DFT results

We ran r2SCAN on a (10-14)-oriented surface of Cu6Ge (R-3m) and found that its workfunction is 4.4 eV.
When a (021)-oriented surface of Ni3La2Ge5 (Ibam) (NM calculation) is calculated with r2SCAN, the workfunction is 3.9 eV.